Bi3Al5O12 (space group Ia-3d); r²SCAN; net magnetic moment μ 0.00 μB per atom